Calculated properties

## MgO, lithium at the magnesium position, charge -1, atom: Mg with 6 O at 2.04 to 2.11 Å, 4.2 Å from the defect
r2SCAN ΔSCF results
remark: such values missed their lab check, which had only other elements; the frozen core may make Mg's shifts 10 to 20% too large
core-level Mg 2p binding-energy shift (relative to the perfect crystal): -0.46 eV
initial-state part of the Mg 2p shift (relative to the perfect crystal): -0.45 eV
final-state (screening) part of the Mg 2p shift (relative to the perfect crystal): -0.01 eV